DFT results

| Compound | Space group | System | Theory | Remark | Valence band maximum below the vacuum level [eV] | lab value |
|---|---|---|---|---|---|---|
| MoSeTe | Pnnm | freestanding sheet, 2-layer | HSE06+D3 | - | 5.3 | - |
| HfTiSe4 | C2/m | freestanding sheet, 1 layer thick | HSE06+D3(BJ) | - | 5.8 | - |
| BeCdSSe (11-20) surface | P3m1 | d_slab = 9.5 Å | hybrid DFT (HSE06) | - | 5.9 | - |
| Mo3S5Te | - | freestanding sheet | MS0 | doubtful | 5.4 | - |
| CdSnSb2 | - | thin film exposing the (110) face, thickness of about 14 Å, with substitution of the outermost Sb by P | hybrid DFT (HSE06) | - | 5.0 | - |
| InAt3 | C2/m | sheet, 1 layer | HSE06+D3 | - | 6.4 | - |
| Al2O3 | Cmc21 | (100) surface, 19.4 Å film | optB88-vdW | - | 8.8 | - |
| Na5InS4 (001) surface | P21/m | d_slab = 15.6 Å | DFT-PBEsol | - | 4.2 | - |
| Cd2HgTe3 | Imm2 | (010) surface, 20.7 Å film | DFT (LDA) | - | 5.2 | - |
| NaHF2 (sodium hydrogen difluoride) | Pnnm | (001) slab, d_slab = 8.6 Å | DFT (r2SCAN) | - | 8.4 | - |
| Cs2BaSn2S4 | C2/m | (010) surface, 4.1 Å film | DFT-PBEsol | - | 4.0 | - |
| InAlSe2 (001) surface | C2/c | d_slab = 17.2 Å | TASK | - | 5.2 | - |
| YCuSTe (100) surface | P21/c | d_slab = 12.4 Å | MS1 | - | 4.3 | - |
| Ca2O2Cl3 (010) surface | C2/m | d_slab = 8.0 Å | DFT (r2SCAN) | - | 6.2 | - |
| AgCl (silver(I) chloride) | R3m | (11-20) slab, d_slab = 8.4 Å | HISS | - | 8.0 | AgCl (Fm-3m): ionisation energy 6 eV (photoemission threshold) |
| HfSnPtS6 | P312 | freestanding sheet, 2-layer | DFT (LDA) | - | 6.7 | - |
| NbN | I41md | (110) surface, 5.1 Å film | hybrid DFT (HSE06) | - | 3.0 | - |
| InGa3Al2P6 (100) surface | C2 | d_slab = 17.6 Å | PBEsol+D3(BJ) | - | 5.4 | - |
| K2CuNbSe4 (100) surface | Fddd | d_slab = 5.7 Å | r²SCAN+D3(BJ)-ATM | - | 4.1 | - |
| CsNaHgF6 (11-20) surface | P312 | d_slab = 11.8 Å | hybrid DFT (HSE06) | doubtful: this k-mesh is coarse for a metal | 8.2 | - |
| GeSc2Te4 | I-4m2 | (100) surface, 11.6 Å film | DFT-PBEsol | - | 4.8 | - |
| InAl2NAs2 (11-20) surface | P3m1 | d_slab = 7.7 Å | DFT-PBEsol | - | 5.4 | - |
| Cs2AgGaCl6 (110) surface | Fm-3m | d_slab = 10.8 Å | DFT (r2SCAN) | - | 6.7 | - |
| Rb2NiCl5 | I4mm | (100) surface, 14.1 Å film | r²SCAN+rVV10 | - | 6.8 | - |
| BeCdSe2 (100) surface | Pmn21 | d_slab = 11.7 Å | HISS | - | 6.7 | - |
| RbBaBr3 (100) surface | Pmmn | d_slab = 12.2 Å | hybrid DFT (HSE06) | - | 6.3 | - |
| HfTiS2Se2 | P2/m | freestanding sheet, 2-layer | DFT (r2SCAN) | - | 5.8 | - |
| Li2BaCaP2 (11-20) surface | P-3m1 | d_slab = 11.0 Å | DFT (r2SCAN) | - | 3.5 | - |
| MgCdTe2 (110) surface | Pmc21 | d_slab = 15.8 Å | HSE12s | - | 6.1 | - |
| Sn2BiSbSe5 (010) surface | Cm | d_slab = 5.8 Å | DFT (r2SCAN) | - | 4.8 | - |
| Cs2Sb (100) surface | Pnma | d_slab = 16.0 Å | r²SCAN+D3(BJ)-ATM | - | 1.3 | - |
| Li2PbGeSe4 | I-42m | (100) surface, 3.4 Å film | optB86b-vdW | - | 5.8 | - |